First-principles data

r2SCAN+rVV10 run on clean (0001) facet of Ru, reaction RuO4 → RuO3* + O* at a full inhibitor layer of 1,2,4-triazole (bound by triazole → C2H3N3*; 3.8 per nm²), less one molecule per cell,, 1.57 nm² cell (remark: not checked against measurements) finished: reaction energy (from the separated reactants to the adsorbed products) = -5.49 eV